Simulation summary

NbWMo2S8 (Pmm2, No. 25), under 3 GPa pressure by GFN1-xTB (tight binding) → density of states within about 0.4 eV of the Fermi level 0.314 states/eV per atom
La2Mn3Ir3Ge4 (P2/m, No. 10), (001)-plane biaxial strain: +1.5% by r²SCAN → density of states within about 0.4 eV of the Fermi level 0.540 states/eV per atom, spin polarisation near the Fermi level -11.06 %, largest spin moment on one atom 3.322 μB